r2SCAN run on ZnRhNiCa2 (space group Imm2) finished: ρλ figure of merit along the worst transport axis = 22.7 ×10⁻¹⁶ Ω m²
r2SCAN run on Al5Ni (space group P4/mmm) finished: ρλ figure of merit along the worst transport axis = 12.9 ×10⁻¹⁶ Ω m²
r2SCAN run on Ag6RhF12 (space group R-3) finished: ρλ figure of merit along the worst transport axis = 183 ×10⁻¹⁶ Ω m², current spin polarization = -100 %
r2SCAN run on Sn3AlNi4La2 (space group P-4m2) finished: ρλ figure of merit along the worst transport axis = 27.0 ×10⁻¹⁶ Ω m²
r2SCAN run on YAg6F12 (space group R-3) finished: ρλ figure of merit along the worst transport axis = 445 ×10⁻¹⁶ Ω m², current spin polarization = -100 %
r²SCAN+rVV10 run on RhNbTe4 (space group Pmn21) finished: ρλ figure of merit along the worst transport axis = 243 ×10⁻¹⁶ Ω m²
r2SCAN run on ZnNi4Ca2Ge3 (space group P-4m2) finished: ρλ figure of merit along the worst transport axis = 19.0 ×10⁻¹⁶ Ω m²
r2SCAN run on Mg6InGa3 (space group P21/m) finished: ρλ figure of merit along the worst transport axis = 15.1 ×10⁻¹⁶ Ω m²
r2SCAN run on In4NiLa (space group Cmcm) finished: ρλ figure of merit along the worst transport axis = 30.2 ×10⁻¹⁶ Ω m²
r2SCAN run on Ga8PtZr2 (space group P4/mmm) finished: ρλ figure of merit along the worst transport axis = 30.7 ×10⁻¹⁶ Ω m²
r2SCAN run on Pt2MgY (space group P4/mmm) finished: ρλ figure of merit along the worst transport axis = 13.8 ×10⁻¹⁶ Ω m²
r2SCAN run on NbSc5C4 (space group C2/m) finished: ρλ figure of merit along the worst transport axis = 70.3 ×10⁻¹⁶ Ω m²